Calculated properties

## adsorbate-free Co(0001), C atom (in CH3; bonded to 3 H, and to 3 Co of the surface) of reacted SiMe3(NHSiMe3) (split into C5H16NSi2 (on Co) and CH3 (on Co)), coverage 0.68 per nm²
r2SCAN+rVV10 results
remark: other products may be lower
d(C–H): 1.11 Å
shortest adsorbate–surface C–Co distance: 2.16 Å
largest C(adsorbate)–Co(surface) bond distance: 2.18 Å
height z (z = 0 at the top heavy atom of the adsorbate-free surface): 1.7 Å

## gaseous P(OH)(OiPr)2, name: hydroxydiisopropoxyphosphine
binary-encounter-Bethe (BEB) theory on Hartree-Fock orbitals with an ωB97M-V threshold results
remark: not checked against measurements
total electron-impact ionization cross section at 10 eV: 0.139 Å²
total electron-impact ionization cross section at 12 eV: 0.461 Å²
total electron-impact ionization cross section at 15 eV: 1.72 Å²
total electron-impact ionization cross section at 20 eV: 6.15 Å²
total electron-impact ionization cross section at 30 eV: 13.6 Å²
total electron-impact ionization cross section at 50 eV: 20.4 Å²

## gas-phase dissociative ionization e⁻ + Zr(OMe)3(OSiMe3) → Zr(OMe)2(OSiMe3) + OCH3⁺ (rearranged) + 2 e⁻
r2SCAN-D4//ωB97X-D3(BJ) results
remark: not checked against measurements
0 K thermochemical limit for the reaction: 12.09 eV

## AlAs (F-43m) with S on 1.56% of the As sites (3.4×10²⁰ cm⁻³), periodic array of neutral dopants, at the undoped r2SCAN lattice
r2SCAN meta-GGA results
remark: not checked against measurements
SOC-induced change in EF − E_CBM (undoped host, rigid-band approximation, same electron concentration): 0.000 eV

## rutile TiO2, Os substituting for Ti (OsTi), charge +1, spin 3/2, about D2h symmetry, nucleus: Ti with 6 O at 1.91 to 2.01 Å, 3.6 Å from the atom with the most spin, mean of 4 alike
HSE06 hybrid DFT results
net spin within the atom's Voronoi cell: 0.010 electrons
spin-up minus spin-down p occupation in the atom's PAW sphere: 0.001 electrons
d-orbital spin population in the atom's PAW sphere: 0.009 electrons

## amorphous 2:1:2 indium-gallium-zinc oxide, O atom (neighbours Ga at 1.83 Å (which has 4 O), Zn at 1.97 Å (3 O), In at 2.13 Å (4 O); 2.75 Å from the defect) at an O vacancy (charge 0; the missing O was bonded to 2 In and 1 Zn; nearest metals In at 1.7 Å, In at 1.9 Å, Zn at 2.0 Å, Zn at 2.9 Å and Ga at 3.6 Å), 1 eV broadening, energy scale calibrated to ZnO's measured peak
r2SCAN with half a core hole results
remark: such values missed their lab check; a learned potential made the glass
oxygen K-edge photoabsorption onset (defined by σ reaching 0.25 Mb): 531.60 eV
O K-edge XAS centroid (528–548 eV): 538.39 eV
location of the 1st of 2 maxima in the O K-edge absorption cross-section: 536.6 eV
O K-edge NEXAFS peak energy (2nd peak out of 2): 544.3 eV

## titanium silicide (Ti5Si3) (P63/mcm), dissolved Cr, rich limits set by the pure elements or spontaneous vacancies, ignoring other compounds
RPBE on r2SCAN geometries results
remark: the same calculation in r2SCAN missed its lab check
equilibrium activation energy Q for diffusion via Ti vacancies in the Ti-rich limit, measured from its lowest-energy site: 5.52 eV
equilibrium activation energy Q for diffusion via Ti vacancies in the Si-rich limit, measured from its lowest-energy site: 4.32 eV

## Sr/W co-substituted Pca2₁ Hf0.5Zr0.5O2 (Sr on 6.25% of cation sites, W on 6.25% of cation sites), stress-free, one quasi-random Hf14Zr14Sr2W2O64 cell, uniform polarization reversal with oxygen crossing the cation planes, through Pbcm
r2SCAN meta-GGA results
remark: the same calculation in r2SCAN+rVV10 missed its lab check; real films switch at far lower fields
intrinsic coercive field for forward switching, from the steepest slope of the energy path: 17.1 MV/cm
backward intrinsic coercive field (maximum-slope estimate from the switching path): 16.0 MV/cm